Computed values

Formula  Case  Method  Remark  Oxygen-17 isotropic hyperfine coupling (HFC) [MHz]  Principal ¹⁷O hyperfine coupling constant of smallest magnitude [MHz]  Principal value of A(¹⁷O) with the second-largest magnitude [MHz]  Oxygen-17 principal hyperfine parameter A of largest magnitude [MHz]
amorphous InGaZnO₄ quenched at 270 K/ps  O atom (neighbours Ga at 1.82 Å (which has 4 O), In at 2.11 Å (5 O), In at 2.12 Å (4 O); 2.46 Å from the defect) at an O vacancy holding one H (charge 0; as H on metal; the missing O was bonded to 1 In, 1 Ga and 1 Zn; nearest metals Zn at 1.7 Å, In at 2.1 Å, Ga at 2.5 Å, Zn at 3.2 Å and Zn at 3.5 Å)  LAK on r2SCAN geometries  not checked against measurements; a learned potential made the glass; this form is never the stable one in HSE06  -39.7  -29.4  -29.6  -60.1